compound & space group & system & functional & remark & ⁷³Ge Fermi contact hyperfine interaction [MHz] & anisotropic ⁷³Ge hyperfine coupling constant b (A∥ = a + 2b) [MHz] \\
\hline
zinc-blende Si0.5Ge0.5 & - & vacancy-phosphorus pair (V_{Si}–P_{Ge}), an ordered alloy, charge -2, spin 1/2, about Cs symmetry, nucleus: Ge with 4 Si at 2.41 to 2.44 Å, 4.19 Å from the atom with the most spin, mean of 2 alike & HSE & rough, as it's sensitive to the k-mesh; the isotropic part lacks core polarization & -11.8 & -1.76 \\
diamond cubic Si & Fd-3m & Ge on Si's site next to a vacancy of Si, charge -1, spin 3/2, about C3v symmetry, nucleus: Ge with 3 Si at 2.44 Å, part of the defect, 3.43 Å from the atom with the most spin & PBEsol on HSE06 geometries & the ground state is unsure; the isotropic part lacks core polarization & -78.4 & -2.80 \\
diamond-cubic Ge & Fd-3m & vacancy of Ge next to interstitial F, at the measured lattice, charge -2, spin 1/2, about C1 symmetry, nucleus: Ge with 3 Ge at 2.47 to 2.54 Å and 1 F at 2.75 Å, 3.24 Å from the atom with the most spin & r²SCAN on HSE06 geometries & probably depends on the cell's size; sensitive to the k-mesh; the isotropic part lacks core polarization & -175 & -5.26 \\
quartz-type germanium dioxide & - & vacancy-vacancy pair (V_{O}–V_{O}), charge -1, spin 1/2, about C2 symmetry, nucleus: Ge with 3 O at 1.80 to 1.82 Å, 2.74 Å from the atom with the most spin, mean of 2 alike & PBEsol on HSE06 geometries & the isotropic part lacks core polarization & -345 & -4.43 \\